Simulation summary

ordered CuS0.5Se0.5 (space group P-6m2, No. 187), under 6 GPa
functional: WC
volume per atom: 17.3 Å^3/atom

nickel(II) oxide, sheet
functional: DFT-PBE
DOS within ~0.4 eV of E_F: 0.860 states/eV per atom
spin polarization P close to the Fermi level: -45.35 %
largest local spin magnetic moment μ_spin: 0.900 μB

cubic LaAlO3 (space group Pm-3m), +4.5% biaxial strain in the (111) plane
functional: DFT-PBEsol
average electron effective mass: 0.61 mₑ

aluminium vanadate (space group P6_3mc, No. 186)
functional: DFT-PBE
average electron effective mass: 3.01 mₑ

HfSi2Ge3 (space group Cm, No. 8)
functional: DFT-PBE
volume per atom: 21.0 Å^3/atom

Ta2NbSe2Te4 (space group Cm), +1.5% uniaxial strain along [001], other dimensions held
functional: optB88-vdW
DOS within ~0.2 eV of E_F: 0.437 states/eV per atom
strain energy per atom: 1.113 meV per atom
σ (uniaxial, tension positive): 0.853 GPa

ordered Sc0.5Al0.5N (space group P3m1, No. 156)
functional: DFT-PBE
incompressibility: 157 GPa

InGaPBi (space group Pmm2, No. 25)
functional: PET-OMat-S (machine-learned potential)
volume per atom: 29.7 Å^3/atom

SnZnS2 (tin zinc sulfide) (space group R-3m, No. 166), [0001] axis strained uniaxially by +3%
functional: LDA+U
calculated bandgap energy: 0.83 eV

B3NP2 (space group Imm2, No. 44), +3% isotropic strain within the (100) plane
functional: DFT-PBE
remark: doubtful
average electron effective mass: 0.37 mₑ

GaSe, sheet
functional: HSE06@PBE
VBM depth below vacuum: 6.30 eV

SnSi2 (space group Fm-3m)
functional: DFT-PBEsol
DOS within ~0.2 eV of E_F: 0.601 states/eV per atom
average Fermi velocity: 10.87 10⁵ m/s
energy difference ΔE with respect to the P3m1 phase: 542.8 meV per atom

LaPtSn (space group F-43m)
functional: DFT-r2SCAN
formation energy: -1.01 eV atom⁻¹

intermetallic LaMnZn2 (space group P4/mmm, No. 123), alternating spin-up and spin-down (110) planes
functional: PW91
DOS within ~0.4 eV of E_F: 0.887 states/eV per atom
largest local spin magnetic moment μ_spin: 3.405 μB

intermetallic Cu3Sn (space group P-6m2, No. 187), in the unit cell of Au3Sn
functional: DFT (LDA)
remark: doubtful
average Fermi velocity: 9.571 10⁵ m/s

BaCaSb4O12 (space group P-31m, No. 162)
functional: DFT-PBEsol
a-axis lattice constant: 5.305 angstrom
cell length c: 10.81 angstrom
density: 5.398 g/cm3
mean nearest-neighbour distance: 2.066 angstrom
shortest Sb–neighbor distance in the first coordination shell: 2.000 angstrom
d_max from Sb to its first coordination shell: 2.014 angstrom

intermetallic CoPt (space group Pm-3m, No. 221)
functional: DFT-PBEsol
remark: without LO-TO splitting
highest optical phonon frequency at Γ: 208 cm^-1

ZrSn4S10 (space group P-3m1)
functional: PET-OMat-S+D3(BJ) (machine-learned potential)
softest optical mode frequency at q = 0 (negative if unstable): 17.01 cm^-1

Rb2Mn5Sb4 (rubidium manganese antimonide) (space group Cmcm, No. 63)
functional: DFT-PBE
a-axis lattice constant: 12.60 angstrom
cell length b: 7.182 angstrom
cell length c: 12.70 angstrom

NaYPb2O6 (space group P4/mmm)
functional: SevenNet-l3i5 (machine-learned potential)
isotropic shear modulus μ (Hill approximation): 43.30 GPa
Young's modulus E in the Hill approximation: 115.3 GPa
elastic modulus C11: 202.0 GPa
elastic modulus C12: 65.17 GPa
elastic modulus C13: 72.16 GPa
elastic modulus C33: 203.1 GPa

2H-gallium(III) arsenide
functional: HSE06@PBE
calculated minimum direct energy gap: 1.244 eV
expt.: GaAs (F-43m): band gap = 1.43 eV (bulk)

VSnSe4 (vanadium tin selenide) (space group P-3m1, No. 164)
functional: HSEsol
magnetic moment per atom: 0.17 μB/atom

SnPtS4 (tin platinum sulfide), sheet, both in-plane lattice constants changed by +1.2%
functional: HSE06@PBE
calculated minimum direct energy gap: 2.627 eV

LiAuB2C2 (space group P-3m1, No. 164), in the unit cell of LiAgB2C2
functional: DFT-PBE
mean nearest-neighbour distance: 1.910 angstrom
Au-site bond length averaged over the 18 nearest neighbours: 2.832 angstrom